When C₂GdKO₆ (#148) is calculated with r2SCAN, the formation energy from the elements is -2.3 eV/atom. We ran r2SCAN on O₄₀Sn₄TcTi₁₅ (#2) and found that its formation energy from the elements is -2.9 eV/atom.